Calculations on an In atom (bonded to 6 O; 3.85 Å from the defect) at interstitial H (charge -1; as a hydroxyl; nearest metals In at 2.4 Å, In at 2.6 Å, Zn at 2.7 Å, Zn at 2.7 Å and In at 2.8 Å) in In-Zn-O in the amorphous phase (In:Zn at. ratio 2:1) with r2SCAN meta-GGA (remark: such values missed their lab check, which had only other elements; a learned potential made the glass; it may ionize in a larger cell; metals trap two of the electrons, and in HSE06 such forms are almost never as stable as charge +1) yield a ¹¹⁵In C_Q of -177 MHz and an EFG asymmetry parameter η of 0.65.
With ωB97M-V//ωB97X-D3(BJ), we obtain for the gas-phase ligand exchange Rh(EtCp)(CO)2 + AlH3 → RhH(CO)2 + AlH2(EtCp) a κ_Eckart (highest TS, 100 °C) of 1, a κ_Eckart (highest TS, 200 °C) of 1, a κ_Eckart (highest TS, 300 °C) of 1 and a κ_Eckart (highest TS, 400 °C) of 1.
With RPBE on rescaled r²SCAN geometries, we obtain for a free-standing 1.47 nm thick (100) film of Cu3Al (space group Pmmn) (with the a axis shorter than b, 7 atomic layers) (remark: not checked against measurements) a per-atom excess energy E_exc vs. bulk (0 K) of 0.120 eV/atom and an energy relative to bulk, normalised to the nominal surface area (T = 0 K) of 1.12 J/m2.
With r²SCAN+rVV10, we obtain for (Zn, Zr) co-doped layered hexagonal AlN with 16.7% Zn and 16.7% Zr on the cation sites, layers held flat (epitaxially strained to the (0001) plane of the wurtzite phase at -1% biaxial strain, single Al₃₂Zn₈Zr₈N₄₈ SQS) a volume per cation site of 20.75 Å³, a c/a ratio of 1.478 and a (σ_xx + σ_yy)/2 with z along the plane normal, tensile positive of -29.3 GPa.
Calculations on the reaction Ru(CH2CHCHCH2)(PhEt)* → Ru(CH2CHCHCH)(PhEt)* + H* on Ru(10-15) precovered with 5.9 NH per nm² (1.69 nm² cell, PhEt: ethylbenzene) with harmonic transition-state theory on rev-vdW-DF2 (remark: this method missed its lab check on clean surfaces' barriers; the layer rearranges into a higher form than its reference, and a lower one may exist; the search may have missed a lower arrangement of the layer; may be too fast, as any rise to the separated fragments isn't counted) yield a base-10 logarithm of the forward reaction rate constant in s⁻¹ at 200 °C of 6.1, a base-10 logarithm of the forward reaction rate constant in s⁻¹ at 300 °C of 7.3, a base-10 logarithm of the forward reaction rate constant in s⁻¹ at 400 °C of 8.1 and a log₁₀ of the reaction probability per gas-surface collision at 300 °C, without blocking by the layer of 0.0.
Calculations on Mn incorporated on the Zr sublattice (MnZr) in baddeleyite (zirconium(IV) oxide) (net magnetization 4 μB (q = -1), 5 μB (q = -2)) with DD-r²SCAN (remark: such values missed their lab check) yield a vertical PL energy, conduction band electron captured by the defect at q = -1 of 1.34 eV and a vertical optical transition energy for electron ionization at q = -2 of 4.43 eV.
With rev-vdW-DF2, we obtain for the reaction Ni(CH2CHCH2)(Cp)* → Ni(CH2CCH2)(Cp)* + H* on Ni-terminated δ-Ni2Si(100) (axes b < a < c) precovered with 5.7 CH3 per nm² (A = 1.05 nm²) (remark: this method missed its lab check on clean surfaces' barriers; the layer rearranges into a higher form than its reference, and a lower one may exist) an activation energy from the adsorbed reactant of 0.82 eV.
Calculations on Nb diffusion via vacancies in dipalladium silicide (space group P-62m, hexagonal) (substituting for Pd, as a complex with a vacant Pd site) with PBEsol on r²SCAN geometries (remark: the same calculation in r2SCAN missed its lab check) yield a Q at fixed vacancy concentration of 1.75 eV.